Computed values

According to transition-state theory on ωB97M-V//r2SCAN+rVV10 with a CCSD(T) cluster correction, the etch step (*Si)2(*SiH)SiH + H2O(g) → (*Si)2SiH(OH) + *SiH2 (H2O breaking the Si-Si dimer bond) on Si(100)-(2×1) surface with every surface dimer terminated by one H per atom (A = 1.18 nm² per surface cell) (remark: r2SCAN+rVV10 missed its lab check on barriers) has a log10 of the rate per empty site in s⁻¹ for gas-phase reactant at 1 Torr crossing the barrier at 25 °C of -19.7, a log10 of the rate per empty site in s⁻¹ for gas-phase reactant at 1 Torr crossing the barrier at 250 °C of -10.1, a log10 of the rate per empty site in s⁻¹ for gas-phase reactant at 1 Torr crossing the barrier at 600 °C of -4.9, a log10 of the rate coefficient in s⁻¹ for crossing the activation barrier from the adsorbed state, 25 °C of -13.9 and a log10 of the rate coefficient in s⁻¹ for crossing the activation barrier from the adsorbed state, 250 °C of -3.0.